Calculated properties

formula  case  functional  result
third transition state in the aqueous cleavage of the Si-N bond of Si(OSiH3)2(NH2)-NHSiH3 (a cluster model of silicon oxynitride) by HF2⁻ with NH4⁺  3 further explicit waters, etchant at 1 mol/L, its parts already together, associative path; at this point: H transfer  ωB97M-V/SMD//B3LYP-D4  Si-N WBO (bond to leaving group) 0.56; q_IAO(central Si) 1.83 e; IAO-derived partial atomic charge on the N being displaced -1.06 e
fourth transition state in the aqueous cleavage of the Si-N bond of Si(SiH3)2(NH2)-NHSiH3 (a cluster model of silicon-rich nitride) by water (helped by H3PO4)  3 further explicit waters, etchant at 1 mol/L, associative path; at this point: H transfer  ωB97M-V/SMD//B3LYP-D4  Si-N WBO (bond to leaving group) 0.42; q_IAO(central Si) 1.05 e; IAO-derived partial atomic charge on the N being displaced -0.92 e
the first intermediate in the aqueous cleavage of the Si-N bond of SiF3-N(CH3)2 (a cluster model of SiCN) by HF with H3O⁺  3 further explicit waters, etchant at 1 mol/L, its parts already together, associative path; at this point: adduct  ωB97M-V/SMD//B3LYP-D4  Si-N WBO (bond to leaving group) 0.47; q_IAO(central Si) 2.06 e; IAO-derived partial atomic charge on the N being displaced -0.49 e
the second intermediate in the aqueous cleavage of the Si-N bond of SiF3-NHSiH3 (a cluster model of silicon nitride) by H3PO4  2 further explicit waters, etchant at 1 mol/L, associative path; at this point: adduct  ωB97M-V/SMD//B3LYP-D4  Si-N WBO (bond to leaving group) 0.46; q_IAO(central Si) 2.02 e; IAO-derived partial atomic charge on the N being displaced -0.95 e; Si-O Wiberg bond order (new bond) 0.64
third intermediate in the aqueous cleavage of the Si-N bond of SiF2-NH in the ring SiF2NH(SiH2NH)3 (a cluster model of silicon nitride) by OH⁻  3 further explicit waters, etchant at 1 mol/L, associative path; at this point: adduct  ωB97M-V/SMD//B3LYP-D4  Si-N WBO (bond to leaving group) 0.54; q_IAO(central Si) 1.88 e; IAO-derived partial atomic charge on the N being displaced -1.01 e; Si-O Wiberg bond order (new bond) 0.74
intermediate in the aqueous cleavage of the Si-N bond of Si(NH2)3-NH2 (a cluster model of silicon nitride) by HF2⁻  4 further explicit waters, etchant at 1 mol/L, associative path; at this point: adduct  ωB97M-V/SMD//B3LYP-D4  Si-N WBO (bond to leaving group) 0.41; q_IAO(central Si) 1.77 e; IAO-derived partial atomic charge on the N being displaced -0.78 e; Si-F Wiberg bond order (new bond) 0.48
intermediate in the aqueous cleavage of the Si-N bond of Si(NHSiH3)(NH2)2-NH2 (a cluster model of silicon nitride) by H2PO4⁻  3 further explicit waters, etchant at 1 mol/L, associative path; at this point: adduct  ωB97M-V/SMD//B3LYP-D4  Si-N WBO (bond to leaving group) 0.38; q_IAO(central Si) 1.71 e; IAO-derived partial atomic charge on the N being displaced -0.77 e; Si-O Wiberg bond order (new bond) 0.52
intermediate in the aqueous cleavage of the Si-N bond of Si(OSiH3)3-NHSiH3 (a cluster model of silicon oxynitride) by HF with H3PO4  3 further explicit waters, etchant at 1 mol/L, its parts already together, associative path; at this point: adduct  ωB97M-V/SMD//B3LYP-D4  Si-N WBO (bond to leaving group) 0.44; q_IAO(central Si) 1.88 e; IAO-derived partial atomic charge on the N being displaced -0.93 e; Si-F Wiberg bond order (new bond) 0.47
the sixth intermediate in the aqueous cleavage of the Si-N bond of SiF3-NHSi(OH)3 (a cluster model of silicon nitride) by water (helped by H3PO4)  3 further explicit waters, etchant at 1 mol/L, associative path; at this point: adduct  ωB97M-V/SMD//B3LYP-D4  Si-N WBO (bond to leaving group) 0.41; q_IAO(central Si) 2.02 e; IAO-derived partial atomic charge on the N being displaced -0.97 e; Si-O Wiberg bond order (new bond) 0.75
second intermediate in the aqueous cleavage of the Si-N bond of SiF3-N(SiH3)2 (a cluster model of silicon nitride) by water (helped by acetic acid)  3 further explicit waters, etchant at 1 mol/L, associative path; at this point: adduct  ωB97M-V/SMD//B3LYP-D4  Si-N WBO (bond to leaving group) 0.72; q_IAO(central Si) 1.95 e; IAO-derived partial atomic charge on the N being displaced -1.34 e; Si-O Wiberg bond order (new bond) 0.68
the first intermediate in the aqueous cleavage of the Si-N bond of Si(NH2)2F-N(SiH3)2 (a cluster model of silicon nitride) by H3PO4 with H3O⁺  3 further explicit waters, etchant at 1 mol/L, its parts already together, associative path; at this point: adduct  ωB97M-V/SMD//B3LYP-D4  Si-N WBO (bond to leaving group) 0.76; q_IAO(central Si) 1.81 e; IAO-derived partial atomic charge on the N being displaced -1.32 e; Si-O Wiberg bond order (new bond) 0.44
the third intermediate in the aqueous cleavage of the Si-N bond of Si(NH2)3-NH2 (a cluster model of silicon nitride) by OH⁻  6 further explicit waters, etchant at 1 mol/L, associative path; at this point: adduct  ωB97M-V/SMD//B3LYP-D4  Si-N WBO (bond to leaving group) 0.32; q_IAO(central Si) 1.72 e; IAO-derived partial atomic charge on the N being displaced -0.78 e; Si-O Wiberg bond order (new bond) 0.63
second transition state in the aqueous cleavage of the Si-N bond of Si(NHSiH3)F2-NHSiH3 (a cluster model of silicon nitride) by HO2⁻ (keeping its O-O bond)  3 further explicit waters, etchant at 1 mol/L, associative path; at this point: H transfer  ωB97M-V/SMD//B3LYP-D4  Si-N WBO (bond to leaving group) 0.53; q_IAO(central Si) 1.86 e; IAO-derived partial atomic charge on the N being displaced -1.08 e
the fifth intermediate in the aqueous cleavage of the Si-N bond of SiF3-NHSiF3 (a cluster model of silicon nitride) by water (helped by H3PO4)  3 further explicit waters, etchant at 1 mol/L, associative path; at this point: adduct  ωB97M-V/SMD//B3LYP-D4  Si-N WBO (bond to leaving group) 0.35; q_IAO(central Si) 2.03 e; IAO-derived partial atomic charge on the N being displaced -1.00 e; Si-O Wiberg bond order (new bond) 0.75